Computed values

short-circuited MoSi$_2$(110)/wurtzite Al$_{0.86}$Sc$_{0.14}$N(0001)/MoSi$_2$(110) capacitor, 8 cation planes thick, ordered alloy with zigzag chains of the rarer cation, tetragonal MoSi2 strained to fit the film, abrupt single-domain model by TASK on r2SCAN+rVV10 geometries (remark: the same calculation in HSE06 missed its lab check; the electrode is strained by up to 7.5%; an electrode reconstructed) → φ$_{Bn}$ at the interface where P points from the electrode into the film 2.19 eV, electron injection barrier at the electrode to which the polarization points 2.48 eV, φ$_{Bp}$ at the interface where P points from the electrode into the film 2.45 eV, φ$_{Bp}$ at the interface where P points from the film into the electrode 2.16 eV
short-circuited TiN(111)/Pca2_1-Hf$_{0.5}$Zr$_{0.5}$O$_2$(001)/TiN(111) heterostructure with each electrode terminated by its Ti plane, 8 cation planes thick, ordered alloy, rock-salt TiN strained to fit the film, abrupt single-domain model, polarization counted from cubic fluorite, with 1/2 O removed and 1/2 F added for each outermost cation at its top interface, polarized away from the top interface by r2SCAN+rVV10 (remark: the same calculation in HSE06 missed its lab check; the film became distorted at an interface) → φ$_{Bn}$ at the interface where P points from the electrode into the film 0.93 eV, electron injection barrier at the electrode to which the polarization points 0.41 eV, φ$_{Bp}$ at the interface where P points from the electrode into the film 3.65 eV, φ$_{Bp}$ at the interface where P points from the film into the electrode 4.17 eV
a shorted capacitor of polar (Pca21) ZrO2 (111) between Ru(0001) electrodes, 6 cation planes thick, hcp Ru strained to fit the film, abrupt single-domain model, polarization counted from cubic fluorite, with 1/2 O removed and 1/2 F added for each outermost cation at its top interface, polarized away from the top interface by LDA on r2SCAN+rVV10 geometries (remark: the same calculation in HSE06 missed its lab check) → φ$_{Bn}$ at the interface where P points from the electrode into the film 1.13 eV, electron injection barrier at the electrode to which the polarization points 1.54 eV, φ$_{Bp}$ at the interface where P points from the electrode into the film 2.64 eV, φ$_{Bp}$ at the interface where P points from the film into the electrode 2.22 eV
TiN/Al$_{0.67}$Sc$_{0.33}$N/TiN stack in short circuit ((0001)-oriented wurtzite film, Ti-terminated (111) electrodes), 8-cation-plane film with zigzag chains of the minority cation, rock-salt TiN strained to the film lattice, abrupt single-domain model, top interface with W substituted for the electrode's first-plane metal, P directed toward it by TASK on r2SCAN+rVV10 geometries (remark: the same calculation in HSE06 missed its lab check; the electrode is strained by up to 5.6%; an electrode reconstructed) → φ$_{Bn}$ at the interface where P points from the electrode into the film 0.94 eV, electron injection barrier at the electrode to which the polarization points 1.82 eV, φ$_{Bp}$ at the interface where P points from the electrode into the film 3.06 eV, φ$_{Bp}$ at the interface where P points from the film into the electrode 2.18 eV
short-circuited TaN(111)/Pca2_1-Hf$_{0.5}$Zr$_{0.5}$O$_2$(001)/TaN(111) heterostructure with each electrode terminated by its Ta plane, 8 cation planes thick, ordered alloy, rock-salt TaN strained to fit the film, abrupt single-domain model, polarization counted from cubic fluorite, with 1 O removed for each outermost cation at its top interface, polarized toward the top interface by HSE06 band edges on the r2SCAN+rVV10 line-up (remark: this method missed its lab check; an electrode reconstructed) → φ$_{Bn}$ at the interface where P points from the electrode into the film 1.36 eV, electron injection barrier at the electrode to which the polarization points 0.92 eV, φ$_{Bp}$ at the interface where P points from the electrode into the film 4.38 eV, φ$_{Bp}$ at the interface where P points from the film into the electrode 4.83 eV
wurtzite Al$_{0.67}$Sc$_{0.33}$N(0001) sandwiched between short-circuited Ru(0001) electrodes, 8 cation planes thick, ordered alloy with zigzag chains of the rarer cation, hcp Ru strained to fit the film, abrupt single-domain model, with 1/3 N added for each outermost cation at its top interface, polarized away from the top interface by RPBE on r2SCAN+rVV10 geometries (remark: the same calculation in HSE06 missed its lab check) → φ$_{Bn}$ at the interface where P points from the electrode into the film 1.77 eV, electron injection barrier at the electrode to which the polarization points 1.51 eV, φ$_{Bp}$ at the interface where P points from the electrode into the film 1.13 eV, φ$_{Bp}$ at the interface where P points from the film into the electrode 1.39 eV
a shorted capacitor of wurtzite Al0.67Sc0.33N (0001) between Pt(111) electrodes, 8 cation planes thick, ordered alloy with zigzag chains of the rarer cation, fcc Pt strained to fit the film, abrupt single-domain model, with Sc in place of all the outermost cations at its top interface, polarized away from the top interface by RPBE on r2SCAN+rVV10 geometries (remark: the same calculation in HSE06 missed its lab check) → φ$_{Bn}$ at the interface where P points from the electrode into the film 2.05 eV, electron injection barrier at the electrode to which the polarization points 1.87 eV, φ$_{Bp}$ at the interface where P points from the electrode into the film 0.77 eV, φ$_{Bp}$ at the interface where P points from the film into the electrode 0.95 eV
wurtzite Al$_{0.86}$Sc$_{0.14}$N(0001) sandwiched between short-circuited Ti(0001) electrodes, 8 cation monolayers, zigzag-chain minority-cation order, hcp Ti epitaxially strained to the film, single-domain state by TASK on r2SCAN+rVV10 geometries (remark: the same calculation in HSE06 missed its lab check; an interface reacted) → φ$_{Bn}$ at the interface where P points from the electrode into the film 1.03 eV, electron injection barrier at the electrode to which the polarization points 2.25 eV, φ$_{Bp}$ at the interface where P points from the electrode into the film 3.52 eV, φ$_{Bp}$ at the interface where P points from the film into the electrode 2.30 eV
short-circuited Rh(001)/PbZr$_{0.5}$Ti$_{0.5}$O$_3$(001)/Rh(001) capacitor with a tetragonal P4mm film, 17 cation layers thick, (Zr,Ti)O$_2$-terminated, ordered alloy, fcc Rh electrodes strained to the film, abrupt single-domain model by TASK on r2SCAN+rVV10 geometries (remark: the same calculation in HSE06 missed its lab check; the electrode is strained by up to 6.0%) → φ$_{Bn}$ at the interface where P points from the electrode into the film 1.74 eV, electron injection barrier at the electrode to which the polarization points 0.63 eV, φ$_{Bp}$ at the interface where P points from the electrode into the film 1.67 eV, φ$_{Bp}$ at the interface where P points from the film into the electrode 2.79 eV
a shorted capacitor of polar (Pca21) HfO2 (001) between Ti-ended TiN(111) electrodes, 8 cation planes thick, rock-salt TiN strained to fit the film, abrupt single-domain model, polarization counted from cubic fluorite, with 1 O removed for each outermost cation at its top interface, polarized toward the top interface by TASK on r2SCAN+rVV10 geometries (remark: the same calculation in HSE06 missed its lab check; electrons in the film probably pin an interface's barrier) → φ$_{Bn}$ at the interface where P points from the electrode into the film 1.39 eV, electron injection barrier at the electrode to which the polarization points 0.38 eV, φ$_{Bp}$ at the interface where P points from the electrode into the film 4.41 eV, φ$_{Bp}$ at the interface where P points from the film into the electrode 5.42 eV
wurtzite Al$_{0.67}$Sc$_{0.33}$N(0001) thin-film capacitor with its top and bottom Pd(110) electrodes shorted together, MFM stack with abrupt interfaces, single-domain FE of 8 cation layers, lower-fraction cation in ordered zigzag chains, FCC palladium strained to the FE lattice by HSE06 band edges on the r2SCAN+rVV10 line-up (remark: this method missed its lab check; the electrode is strained by up to 5.6%; an electrode reconstructed) → φ$_{Bn}$ at the interface where P points from the electrode into the film 2.54 eV, electron injection barrier at the electrode to which the polarization points 1.77 eV, φ$_{Bp}$ at the interface where P points from the electrode into the film 1.40 eV, φ$_{Bp}$ at the interface where P points from the film into the electrode 2.18 eV